First-principles data

| Compound | Symmetry | Theory | Remark | ΔH_mix relative to Be2SeTe (I-42d) and Cd2SeTe (I-42d) [meV per atom] |
|---|---|---|---|---|
| monoclinic Be3CdSe2Te2 | #5 | DFT (LDA) | doubtful: it includes the strain energy of another functional's geometry | 37.86 |